{"compound": "p-OSG (SiCOH) with 2 CH3 per 3 Si (cell composition Si27C18O45H54)", "system": "reaction Si-CH3 + H2S → Si-SH + CH4 of one molecule with one Si-CH3 bond, cleavage product of one typical scissile bond (1.84 Å), from attack at Si bearing 3 O and 1 C, leaving-group C attached to 3 H and 1 Si at 110°, 111° and 111° to the original bond", "method": "r²SCAN+rVV10", "remark": "the glass is a bond-switching model", "distance of the molecule's sulfur atom from the attacked silicon atom [Å]": 2.12}